Computed values

ScYAl2O6 (space group P-3m1), at 2.5 GPa by PBE => ΔV/V$_0$ -1.340 %
hexagonal sodium antimonide, at 4 gigapascals by r²SCAN => ΔV/V$_0$ -12.96 %
silicon-XII, at 7.5 gigapascals by PBE => ΔV/V$_0$ -7.672 %
TaMoS4 (space group P-6m2), at 3 GPa by PBE+D3(BJ) => ΔV/V$_0$ -4.660 %
LiBiGe$_2$O$_6$ (space group P4/mmm, No. 123), at 6 gigapascals by PBE => ΔV/V$_0$ -3.172 %
lutetium tantalate (space group P-4m2, No. 115), at 10 gigapascals by PBE => ΔV/V$_0$ -5.057 %
LaAl3C3 (space group P63/mmc), at 6 GPa by PBEsol => ΔV/V$_0$ -3.709 %
In$_2$SbCl (space group R-3m, No. 166), at 2 gigapascals by PBEsol => ΔV/V$_0$ -5.604 %
LaBi$_2$FeO$_6$ (space group R3, No. 146), at 5 gigapascals by r²SCAN => ΔV/V$_0$ -5.375 %
Si$_7$C$_4$Ge$_3$ (space group R3m, No. 160), at 3 gigapascals by rev-vdW-DF2 => ΔV/V$_0$ -2.945 %
LiAg$_3$H$_4$F$_8$ (space group R-3m, No. 166), at 1.5 gigapascals by PBEsol => ΔV/V$_0$ -3.306 %
MnNiAsBr (space group P3m1), at 16 GPa by PBEsol => ΔV/V$_0$ -16.04 %
CoNi$_7$Si$_4$ (space group P-3m1, No. 164), at 15 gigapascals by PBE => ΔV/V$_0$ -6.144 %
vanadium(III) chloride (space group R-3, No. 148), at 4 gigapascals by PBE+D3(BJ) => ΔV/V$_0$ -12.00 %
Li$_2$OsFeN$_6$ (space group R-3, No. 148), at 8 gigapascals by PBE => ΔV/V$_0$ -5.537 %
In$_2$ZrN$_2$S$_2$ (space group P-6m2, No. 187), at 2 gigapascals by PBE => ΔV/V$_0$ -1.758 %
Ga2TeSe (space group R3m), at 8 GPa by PBE+D3(BJ) => ΔV/V$_0$ -14.79 %
Hf$_2$WMo$_3$N$_6$ (space group P3m1, No. 156), at 2 gigapascals by r²SCAN => ΔV/V$_0$ -0.608 %
CaSnZnO$_3$ (space group P4mm, No. 99), at 2 gigapascals by rev-vdW-DF2 => ΔV/V$_0$ -5.214 %
ZnIn$_2$SnO$_6$ (space group P-6m2, No. 187), at 1.5 gigapascals by PBE => ΔV/V$_0$ -1.067 %
Li2CuAlAs2 (space group R3m), at 5 GPa by PBEsol => ΔV/V$_0$ -6.636 %
Pb$_2$HfTiO$_6$ (space group P4mm, No. 99), at 5 gigapascals by PBE => ΔV/V$_0$ -4.290 %
W$_2$Se$_3$Te (space group P3m1, No. 156), at 8 gigapascals by rev-vdW-DF2 => ΔV/V$_0$ -10.84 %
TaW$_3$C$_2$ (space group P6$_3$/mmc, No. 194), at 12 gigapascals by PBEsol => ΔV/V$_0$ -3.592 %
Ca$_2$SbTaO$_6$ (space group I4/m, No. 87), at 4 gigapascals by PBE => ΔV/V$_0$ -2.909 %
SnSi7C4Ge4 (space group P3m1), at 20 GPa by PBEsol (remark: doubtful: the cells may differ in a second way, such as a distortion that only some of them made, so their differences needn't come from the stated change) => ΔV/V$_0$ -14.95 %
Si$_5$C$_3$ (space group R3m, No. 160), at 2 gigapascals by PBE+D3(BJ) => ΔV/V$_0$ -1.510 %
HfTaSnS$_6$ (space group P3m1, No. 156), at 1 gigapascals by PBE+D3(BJ) => ΔV/V$_0$ -2.550 %
copper metasilicate (space group Pmn2$_1$, No. 31), at 1 gigapascals by PBE+D3(BJ) => ΔV/V$_0$ -2.796 %
YRu2Si2 (space group I4/mmm), at 8 GPa by PBEsol => ΔV/V$_0$ -4.322 %
Pb$_2$Cd$_3$ZnSe$_6$ (space group P4/mmm, No. 123), at 2 gigapascals by r²SCAN => ΔV/V$_0$ -3.070 %
WMoO6 (space group P4/mmm), at 3 GPa by PBE => ΔV/V$_0$ -1.313 %